{"formula": "wurtzite AlN", "sg": "P63mc", "case": "B on Al's site next to B on Al's site, charge -1, spin 1/2, about C1 symmetry, nucleus: Al with 4 N at 1.88 to 1.93 Å, 2.47 Å from the atom with the most spin", "xc": "r2SCAN on HSE06 geometries", "remark": "this charge is never the stable one", "²⁷Al CQ [MHz]": -2.05, "∫(ρ↑ − ρ↓) dV over the atom's Voronoi cell [electrons]": 0.065}
{"formula": "α-aluminium oxide", "sg": "R-3c, rhombohedral", "case": "La_Al–Ga_Al center, charge +1, spin 1/2, about C1 symmetry, nucleus: Al with 6 O at 1.85 to 1.98 Å, 1.87 Å from the atom with the most spin", "xc": "PBEsol on HSE06 geometries", "²⁷Al CQ [MHz]": -2.62, "∫(ρ↑ − ρ↓) dV over the atom's Voronoi cell [electrons]": -0.004}